Calculated properties

According to PBEsol, orthorhombic ZnAg$_3$ in Pmmm has a volume of 16 Å³ per atom.
At the HSE06 level, tetragonal ordered Zr$_{0.5}$Ti$_{0.5}$Au$_4$ in P4/m shows a volume of 17 Å³ per atom.